Computed values

## orthorhombic KCO2 [No. 55], [010]–[001] shear strain: +3%
revPBE results
CBM effective mass: 1.69 m0

## SnSi3O8 [P3], at 1.5 GPa
DFT (r2SCAN) results
CBM effective mass: 0.73 m0

## trigonal HfSiC2 [No. 156], (11-20) biaxial strain, ε = -0.5%
PBE+SOC results
CBM effective mass: 0.55 m0

## tetragonal Ba2TiSnO6 [No. 123], fixed Sr2TiSnO6 cell
DFT (PBEsol) results
remark: doubtful
CBM effective mass: 0.62 m0

## rhombohedral ordered Cd0.4Zn0.6S0.8Se0.2 [No. 160], (0001) biaxial strain, ε = -3.6%
DFT (PBE) results
CBM effective mass: 0.11 m0

## SiC [P-6m2]
DFT (LDA) results
CBM effective mass: 0.34 m0
observed: SiC (phase not stated): electron mass 0.6 m_e (mean value)

## PbSc2B2O7 [R32]
DFT (PBE) results
remark: doubtful
CBM effective mass: 1.95 m0

## orthorhombic AgCuO [No. 67]
DFT (LDA) results
remark: doubtful: the gap is so narrow that the bands may be inverted
CBM effective mass: 0.72 m0

## GaAl2N3 [Cm]
GLLB-SC results
CBM effective mass: 0.28 m0

## ScGaAl2N4 [Cm], -1.5% uniaxial strain along [010]
DFT (PBEsol) results
CBM effective mass: 0.29 m0

## rhombohedral Bi2Se3
r2SCAN+D4 results
CBM effective mass: 0.15 m0
observed: electron mass 0.15 m_e (trigonal, density-of-states)

## GeZr2O6 [C2]
DFT (LDA) results
CBM effective mass: 0.67 m0

## rhombohedral ordered In0.2Ga0.8N [No. 160], (0001) biaxial strain, ε = -3%
DFT (LDA) results
CBM effective mass: 0.14 m0

## MnLa2Se2Te2, nanosheet
DFT (r2SCAN) results
CBM effective mass: 0.62 m0

## trigonal Pb2HgSeTe2 [No. 156]
rSCAN results
CBM effective mass: 0.40 m0

## high tridymite (SiO2), ε_biax = +1.6% in the (10-10) plane, all other strains zero
PBE+D3(BJ) results
CBM effective mass: 0.58 m0
observed: SiO2 (amorphous): electron mass 0.5 m_e (film, tunnelling effective mass, thermally grown thin oxide, Fowler-Nordheim tunnelling)

## rhombohedral MnO [No. 166], (0001) biaxial strain, ε = -0.5%
DFT (PBEsol) results
CBM effective mass: 0.32 m0

## trigonal ordered MoSe0.5Te1.5 [No. 156], (0001) biaxial strain, ε = +0.75%
rev-vdW-DF2 results
remark: doubtful
CBM effective mass: 0.84 m0

## orthorhombic La3NbO7 [No. 63], under uniaxial strain of -4.5% in the [100] direction, other dimensions fixed
DFT (PBE) results
remark: doubtful
CBM effective mass: 1.36 m0

## trigonal ordered Mg0.25Cd0.25Zn0.5O [No. 156], (11-20) biaxial strain, ε = +2%
DFT (PBE) results
CBM effective mass: 0.17 m0

## rhombohedral PbNb2O6 [No. 146], (0001) biaxial strain, ε = +1%
DFT (PBE) results
remark: doubtful
CBM effective mass: 5.66 m0

## tetragonal ordered BeSe0.25Te0.75 [No. 115]
rSCAN results
CBM effective mass: 0.36 m0

## triclinic Al5GaAs4Sb2 [No. 1], (100) biaxial strain, ε = -1%
DFT (LDA) results
CBM effective mass: 0.08 m0

## InGaAlSb3 [Cm]
DFT (PBEsol) results
remark: doubtful: the gap is so narrow that the bands may be inverted
CBM effective mass: 0.02 m0